According to r2SCAN ΔSCF on r2SCAN+rVV10 geometries, an O atom (bonded to Ru; one of 2 alike) of intact adsorbed RuO4 on hydroxylated monoclinic HfO2(-111), with 2.3 terminal OH, 2.3 bridging OH and 2.3 H2O per nm² (coverage 0.76 per nm²) (remark: not checked against measurements; a bond of the surface opens) has an initial-state component of the O 1s binding energy shift with respect to O bound to Ru in gaseous RuO₄ of -0.84 eV.
According to r2SCAN ΔSCF on r2SCAN+rVV10 geometries, an O atom (in C12H21O5Ti; bonded to O and C; one of 2 alike) of the adsorbed product of the step O-Ti(C5Me5)(OMe)2* + O3 → O-Ti(OMe)2(C5Me5O3)* (earlier: Ti(C5Me5)(OMe)3 binds at O-H and loses OMe as MeOH) on α-cristobalite SiO₂(101) surface with 4.9 single silanol groups per nm² (adsorbed at an areal density of 0.61/nm²) (remark: its lab check passed, but had no case like this; the product may have lower forms) has an initial-state O 1s chemical shift referenced to the substrate signal of 1.58 eV.
According to r2SCAN ΔSCF on r2SCAN+rVV10 geometries, an O atom (in C7H12HfNO; bonded to H and Hf, and to La of the surface; accepting an H bond from O) of the adsorbed product of the step O-Hf(C5H5)(NMe2)2* + H2O → O-Hf(C5H5)(NMe2)(OH)* + HNMe2 (earlier: HfCp(NMe2)3 binds at O-H and loses NMe2 as HNMe2) on hydroxylated h-La₂O₃(0001) with 10.0 OH nm⁻² (adsorbed at an areal density of 0.83/nm²) (remark: not checked against measurements; one of several forms of this termination; the surface is metastable, as it has a lower form; the product may have lower forms) has an O 1s initial-state shift vs. O bound to 2 H in H₂O(g) of -1.58 eV.